bare monoclinic HfO2(-111), ordered monolayer of the carboxylic acid C12H24O2 (R-COOH → RCOO* + H*, R = undecyl, H* on a surface anion)
functional: BEEF-vdW on rev-vdW-DF2 geometries
remark: this kind of calculation missed its lab check
packing density with the lower energy per molecule (2.29 vs. 4.58): 2.29 molecules/nm²

gas-phase reaction AsH2(SiMe3) → AsH2 + SiMe3
functional: r²SCAN-D4//PBE0-D3(BJ)
bond strength as the dissociation enthalpy at T = 298 K: 272.5 kJ/mol